Simulation summary

## free-standing (1̄01) slab of monoclinic (P21/c) HfO₂ with 8 cation layers, H₂O coverage of 1 per 35 Å² on each side
one-shot HSE06 on r2SCAN+rVV10 orbitals and geometries results
remark: not checked against measurements; sensitive to the arrangement of H; the k-mesh can miss a band edge
average bulk-based EA of the two surfaces: 1.97 eV

## gaseous BEt2Cl, name: chlorodiethylborane
B2GP-PLYP-D3(BJ)//ωB97X-D3(BJ) results
remark: not checked against measurements; the ion is at best metastable
EA (adiabatic): -0.38 eV
vertical detachment energy of the anion: 0.49 eV

## vacancy-compensated Ca-doped Hf₀.₅Zr₀.₅O₂ (monoclinic, P21/c) with 3.12% Ca on cation sites and 1.56% vacancies on O sites, polar-phase (001) in-plane lattice, ε∥ = -3%, this phase in its lowest-energy epitaxial orientation, single quasirandom Zr₁₆Hf₁₅CaO₆₃ supercell
r2SCAN+rVV10 results
effective coordination of Ca atoms: 5.7
average bond length of Ca: 2.243 Å
effective coordination of Hf atoms: 6.5
average bond length of Hf: 2.098 Å
effective coordination of Zr atoms: 6.5
average bond length of Zr: 2.110 Å

## gas-phase reaction Zr(N(CH3)2)4 → Zr(CH3NCH2)(N(CH3)2)2 + HN(CH3)2
transition-state theory on PBE0-D3(BJ) with Lindemann falloff results
remark: the same calculation in ωB97M-V missed its lab check on main-group rates; the saddle lies below the separated products
upper-limit log10 k (k in s⁻¹) at 300 °C with 100 Pa of N₂ as bath gas: -2.3

## Ta_Si substitution in the TaN(001)/amorphous SiO₂/TaN(001) sandwich containing 4.0 extra O per nm², 2.2 Å from the outermost electrode plane at interface 1, site bonded to 4 O, 8.0×10¹³ cm⁻²
r²SCAN results
remark: one site in one model; the defect moves or rebonds away from this site; includes another atom's leaving its site; another form of the defect shifts it differently; only its sign was checked against measurements
ΔΦB,n (> 0 when the effective work function increases): -0.05 eV

## gas-phase dissociative ionization e⁻ + SiF4(PMe3) → SiF3(PMe3) + F⁺ + 2 e⁻
PBE0-D3(BJ)//ωB97X-D3(BJ) results
remark: not checked against measurements
minimum energy thermochemically required for the reaction at 0 K: 23.72 eV

## P42/nmc ZrO₂ containing 6.25 cation% La, 6.25 cation% Ga and compensating vacancies on 3.12% of O sites, fully relaxed, single Zr₂₈La₂Ga₂O₆₂ SQS
r²SCAN results
remark: the same calculation in r2SCAN+rVV10 missed its lab check; the tetragonal cell is distorted, and is tetragonal only on average
mean static relative permittivity at constant strain: 31.3
minimum principal value of the static relative permittivity tensor at fixed strain: 26.8
ε2^S (static, ε1^S ≤ ε2^S ≤ ε3^S, principal values): 30.2
maximum principal value of the clamped static dielectric tensor (constant strain): 36.9

## bare Ir(111) slab, surface Ir atom (bonded to 9 Ir, and to Cl of the adsorbate; level with the adsorbate-free surface's top heavy atom; one of 6 alike) beside reacted SnCl4 (split into Cl3Sn (on Ir) and Cl (on Ir)), coverage = 0.98/nm2
RPBE ΔSCF on r2SCAN+rVV10 geometries results
remark: its lab check passed, but had no case like this; other products may be lower
EB(Ir 4f7/2) (EF = 0, calibrated to one experimental line): 60.48 eV
Ir 4f7/2 binding energy shift relative to the substrate peak: -0.33 eV

## gas-phase reaction TaF5(C2H4) → TaF5 + C2H4
ωB97M(2)//PBE0-D3(BJ) results
remark: not checked against measurements
BDE at 298 K: 43.5 kJ mol⁻¹

## reaction GeClBr(g) + e⁻ → GeCl(g) + Br⁻(g)
PBE0-D3(BJ)//ωB97X-D3(BJ) results
remark: not checked against measurements
minimum energy thermochemically required for the reaction at 0 K: 0.24 eV

## the reaction MoONCl2* → MoOCl2* + N* on Mo/N-terminated β-Mo2N(001)
r2SCAN+rVV10//rev-vdW-DF2 results
remark: the same calculation in rev-vdW-DF2 missed its lab check
forward barrier Ea,fwd, referenced to the adsorbed reactant: 1.85 eV

## amorphous indium gallium zinc oxide with an atomic ratio of In:Ga:Zn = 5:1:6, Ga atom (bonded to 4 O; 3.32 Å from the defect) at interstitial H (charge +1; as a hydroxyl; nearest metals Zn at 2.6 Å, Zn at 2.6 Å, In at 2.6 Å, Zn at 2.8 Å and Zn at 2.8 Å)
r²SCAN results
remark: such values missed their lab check; a learned potential made the glass; includes a lasting rearrangement of the glass
quadrupole interaction constant C_Q of the ⁷¹Ga nucleus: 17.8 MHz
electric field gradient asymmetry parameter: 0.47

## gaseous MnBr(CO)3, name: bromotricarbonylmanganese
binary-encounter-Bethe (BEB) theory on Hartree-Fock orbitals with an ωB97M-V threshold results
remark: not checked against measurements; its ionization threshold is unsure; Hartree-Fock's electronic state may differ from DFT's
electron-impact ionisation rate coefficient for Maxwellian electrons at kT = 2 eV: 3.1e-16 m³/s
electron-impact ionisation rate coefficient for Maxwellian electrons at kT = 3 eV: 2.4e-15 m³/s
electron-impact ionisation rate coefficient for Maxwellian electrons at kT = 5 eV: 1.5e-14 m³/s
electron-impact ionisation rate coefficient for Maxwellian electrons at kT = 10 eV: 8.3e-14 m³/s

## gas-phase reaction SiH3(NEt2) → SiH3(NHEt) + C2H4
transition-state theory on ωB97M-V//PBE0-D3(BJ) results
remark: not checked against measurements
decadic logarithm of k∞ in s⁻¹ at a temperature of 200 °C: -18.7
decadic logarithm of k∞ in s⁻¹ at a temperature of 300 °C: -13.1
decadic logarithm of k∞ in s⁻¹ at a temperature of 400 °C: -9.2

## one Cl atom replacing one O atom in a-InGaZnO₄, local environment of the original O: three In–O bonds (2.06, 2.21, 2.24 Å), one Zn–O bond (2.16 Å)
HSE results
remark: a learned potential made the glass; not checked against measurements; one site in one model; the ion has left its site, so it's more like an interstitial near a neutral vacancy; includes a lasting rearrangement of the glass
(1+/1-) transition level below the conduction band: -0.40 eV

## the gas-phase dissociation OsOCl2⁻ → OsOCl + Cl⁻
ωB97M-V//ωB97X-D3(BJ) results
remark: not checked against measurements; includes a large, rough spin-orbit shift
dissociation energy (T = 0 K): 2.55 eV

## CO₂_ads on tungsten (110)
optB88-vdW//rev-vdW-DF2 results
remark: the same calculation in rev-vdW-DF2 missed its lab check
adsorption energy, with more negative values meaning stronger binding: -1.58 eV
E_f [H₂O(g)/CH₄(g)/H₂(g) reference]: 0.29 eV

## gas-phase dissociative electron attachment e⁻ + HfCl2(OtBu) → HfCl2⁻ + OtBu
B2GP-PLYP-D3(BJ)//ωB97X-D3(BJ) results
remark: not checked against measurements
minimum energy thermochemically required for the reaction at 0 K: 4.21 eV

## 2H-stacked WS₂ (P63/mmc) in which vanadium substitutes for 2% of the tungsten atoms (impurity density 3.7×10²⁰ cm⁻³), bulk layered structure, periodically repeated neutral impurities, r2SCAN+rVV10 lattice of the pure host, spin-orbit coupling not included
r2SCAN on r2SCAN+rVV10 geometries results
remark: the same calculation in HSE06 missed its lab check
calculated band gap change of the undoped host at the same hole concentration in a jellium background: 0.005 eV
optical effective mass of the undoped host with the same number of holes in a jellium background: 0.713 m0
unscreened plasma energy of the undoped host at the same hole concentration with a jellium background: 0.843 eV

## hydroxylated w-ZnO(0001) with a bridging OH coverage of 5.6 nm⁻², surface Zn atom (bonded to 3 O, and to F of the adsorbate; 1.5 Å below the adsorbate-free surface's top heavy atom) beside the adsorbed product of the step O-H* + WF6 → O-WF5* + HF, coverage = 0.92/nm2
r2SCAN ΔSCF on r2SCAN+rVV10 geometries results
remark: its lab check passed, but had no case like this; the slab has an unscreened polarization field; the slab's own field lowers the top's lines by roughly 0.2 eV against the substrate's; its calibration, in a metal, may not carry over; the product may have lower forms
Zn 2p3/2 binding energy (referenced to the vacuum level of the adsorbate-free surface, calibrated to one measured line): 1024.21 eV

## Si₃₀B₈O₇₂ glass (a borosilicate with cation ratio B:Si = 4:15), reaction B-O + NH3 → B-NH2 + H-O of one molecule with one B-O bond, one bond selected for low E_product, r = 1.37 Å, θ(B–O–B) = 130°, nearest neighbors of attacked B: 3 O, of leaving O: 2 B
rev-vdW-DF2 on r2SCAN+rVV10 geometries results
remark: barely checked against measurements; the glass is a bond-switching model; probably about 0.2 eV too low, to judge by coupled cluster on molecules
barrier height ΔE‡ relative to the infinitely separated molecule and glass: 0.30 eV
reaction barrier measured from the molecule's most stable state beside the bond: 1.32 eV

## shorted TiN/KNbO₃/TiN ferroelectric capacitor (tetragonal P4mm film, all layers (001)-oriented), 17 cation planes thick, ending in KO, rock-salt TiN strained to fit the film, abrupt single-domain model, polarity named as it started
TASK on r2SCAN+rVV10 geometries results
remark: the same calculation in HSE06 missed its lab check; the electrode is strained by up to 6.0%; the film lost most of its polarization as it relaxed; carriers spilled into the film in r2SCAN+rVV10, so barriers and fields reflect a pinned band edge, not the interface; rough, as the potential in the film isn't linear
φBn at the interface where P points from the electrode into the film: -0.46 eV
electron Schottky barrier height with polarization pointing toward the interface: -0.44 eV
hole barrier height for polarization directed away from the interface: 2.87 eV
hole Schottky barrier height with polarization pointing toward the interface: 2.85 eV

## Cu(111) (clean surface), reaction [C2H5O]* + Hf(MeCp)2Me(OMe) → Me* + [C2H5O]Hf(MeCp)2(OMe) (Hf(MeCp)2Me(OMe) = methoxo(methyl)bis(methylcyclopentadienyl)hafnium) at a full inhibitor layer of ethanol (bound by EtOH → C2H5O* + ½ H2; 4.7 per nm²), cell footprint 1.48 nm², gas pressure set to 10 Pa
transition-state theory on r2SCAN+rVV10 results
remark: not checked against measurements; an unconfirmed saddle; the separated products may be too high; with estimated vibrations
log10 of net reaction events per site per second at 150 °C, disregarding competing reactions: -10.5
log10 of net reaction events per site per second at 250 °C, disregarding competing reactions: -8.9
log10 of net reaction events per site per second at 350 °C, disregarding competing reactions: -7.8

## amorphous In-Ga-Zn oxide (In:Ga:Zn = 4:2:3), O atom (bonded to 2 In and 1 Ga; 3.10 Å from the defect) at interstitial H (charge -1; as a hydroxyl; nearest metals Zn at 2.5 Å, Zn at 2.5 Å, In at 2.6 Å, In at 2.9 Å and In at 3.0 Å)
LAK on r2SCAN geometries results
remark: such values missed their lab check; a learned potential made the glass; it may ionize in a larger cell; metals trap two of the electrons, and in HSE06 such forms are almost never as stable as charge +1; the sign means little, as η is near 1
C_Q (e²qQ/h) of ¹⁷O: 3.72 MHz

## anatase TiO₂, Ti-site vanadium, ground-state structure at each charge state q
DD-r2SCAN results
remark: the supercell may bias an open shell's anisotropy; not checked against measurements
strain derivative of the formation energy in charge state 0 under tensile biaxial strain in the (001) plane: 9 meV/%
dE_f/dε for uniaxial stress ∥ [100] (ε > 0 in tension, q = 0, min. over orientations): -18 meV/%
rate of change of the formation energy with uniaxial-stress tensile strain along [100], q = 0, highest value over orientations: 25 meV/%

## clean CoSi₂(111) surface with Si–Co–Si trilayer termination, Cl atom (bonded to Si and Co of the surface; one of 2 alike) of reacted SOCl2 (split into OS (on Co and Si) and 2 × Cl (on Co and Si)), coverage = 0.91/nm2
RPBE ΔSCF on r2SCAN+rVV10 geometries results
remark: not checked against measurements; other products may be lower
ΔBE(Cl 2p3/2) vs. Cl bonded to S in SOCl₂(g) (adsorbate-free surface work function Φ added): -2.50 eV

## layered hexagonal (held flat) Al0.75Sc0.25N with Y on 2.08% of the cation sites, stress-free, one quasi-random Al35Sc12YN48 cell
DFT-LDA results
remark: the same calculation in HSE06 missed its lab check
calculated band-gap energy (counting any defect levels): 1.70 eV

## amorphous In-Zn oxide (In:Zn = 1:1), Zn atom (bonded to 4 O; 3.89 Å from the defect) at interstitial H (charge -1; as a hydroxyl; nearest metals In at 2.6 Å, In at 2.7 Å, In at 2.7 Å, Zn at 2.9 Å and Zn at 3.1 Å)
r²SCAN results
remark: such values missed their lab check; a learned potential made the glass; metals trap two of the electrons, and in HSE06 such forms are almost never as stable as charge +1; includes a lasting rearrangement of the glass
electric quadrupole interaction constant C_Q(⁶⁷Zn): 37.5 MHz
electric field gradient asymmetry parameter: 0.26

## C vacancy near the interface of SiO2 on 4H-SiC(1-100), 5.6 Å into the 4H-SiC from interface 1, at a site bonded to 4 Si, Fermi level at the VBM of 4H-SiC, against graphite
HSE results
remark: one site in one model; not converged with the cell's size; an unsure charge correction; not checked against measurements
ΔHf (q = -2): 9.56 eV
ΔHf (q = -3): 11.93 eV
ΔHf (q = -4): 14.57 eV

## oxygen vacancy near the a-HfO₂/a-InGaZnO₄ interface, 0.8 Å into the amorphous HfO2 from interface 1, at a site bonded to 1 Ga + 2 Hf + 1 Zn, Fermi level at the VBM of amorphous InGaZnO4, against O2 molecules
HSE results
remark: one site in one model; includes a wider rearrangement of the stack; not converged with the cell's size; not checked against measurements
ΔHf (q = +1): 0.74 eV
ΔHf (q = 0): 3.99 eV

## TiN(111), with a full layer of F in the places of the next N, surface N atom (bonded to 6 Ti; 2.3 Å below the surface's top heavy atom; one of 12 alike)
RPBE ΔSCF on r2SCAN+rVV10 geometries results
remark: its lab check passed, but had no case like this; an idealized termination
EB(N 1s) (EF = 0, calibrated to one experimental line): 397.66 eV
N 1s binding energy shift relative to the substrate peak: 0.44 eV

## YPt₂Si (space group Pnma), r2SCAN-optimized geometry, lattice parameters a > b > c
LAK results
⟨vF⟩: 4.07 ×10⁵ m/s